According to r2SCAN on HSE06 geometries, a Pt–Li defect pair (Pt$_{Si}$–Li$_{i}$) in Si (elemental silicon) (charge 0, spin 1/2, about C1 symmetry, nucleus: Si with 4 Si at 2.34 to 2.36 Å, 3.81 Å from the atom with the most spin) (remark: the ground state is unsure; the isotropic part lacks core polarization) has a ²⁹Si isotropic hyperfine coupling constant of -31.2 MHz and an A$_{dip}$(²⁹Si) (A∥ = A$_{iso}$ + 2A_dip) of -4.24 MHz.
At the r2SCAN on HSE06 geometries level, Cu on Si's site in 3C-SiC (F-43m) (3C polytype, charge 0, spin 3/2, about Td symmetry, nucleus: Si with 4 C at 1.88 to 1.89 Å, 5.34 Å from the atom with the most spin, mean of 12 alike) (remark: the isotropic part lacks core polarization) shows a ²⁹Si isotropic hyperfine coupling constant of 0.59 MHz and an A$_{dip}$(²⁹Si) (A∥ = A$_{iso}$ + 2A_dip) of -0.06 MHz.